Computed values

Q: What does DFT (r2SCAN) give for trigonal ordered LiBa0.5Ca0.5P (space group P-3m1)?
A: The lowest optical phonon at the zone centre (negative if imaginary) is 82.82 cm⁻¹.

Task: estimate the DFT (r2SCAN) result for CaAgPO4 (space group I-4).
Answer: lowest optical phonon at the zone centre (negative if imaginary) 68.90 cm⁻¹, mean electronic relative permittivity 2.644, long-wavelength refractive index (mean over directions) 1.626 and birefringence (extraordinary less ordinary index) -0.015

Task: estimate the hybrid DFT (HSE06) result for Cu2AlGaS4 (space group I-4).
Answer: lowest optical phonon at the zone centre (negative if imaginary) 79.77 cm⁻¹

Q: What does r²SCAN+rVV10 give for GeH2 (space group P43212)?
A: The lowest optical phonon at the zone centre (negative if imaginary) is 36.91 cm⁻¹.

Task: estimate the PET-OMAD-S (machine-learned potential) result for monoclinic ordered Zr1.5Ti1.5C2 (space group C2).
Answer: lowest optical phonon at the zone centre (negative if imaginary) 159.6 cm⁻¹

Task: estimate the DFT (r2SCAN) result for tetragonal RbLiMgCl4 (space group I4mm).
Answer: lowest optical phonon at the zone centre (negative if imaginary) -159.4 cm⁻¹, mean electronic relative permittivity 2.434, long-wavelength refractive index (mean over directions) 1.560 and birefringence (extraordinary less ordinary index) -0.017

Task: estimate the DFT (r2SCAN) result for orthorhombic ordered Cd0.4Hg0.6S0.6Se0.4 (space group Imm2) (under biaxial strain of -2.4% in the (001) plane).
Answer: lowest optical phonon at the zone centre (negative if imaginary) 14.84 cm⁻¹

Task: estimate the hybrid DFT (HSE06) result for orthorhombic TiNi5 (space group Cmmm) (uniaxial strain ∥ [001]: -2%).
Answer: lowest optical phonon at the zone centre (negative if imaginary) 162.9 cm⁻¹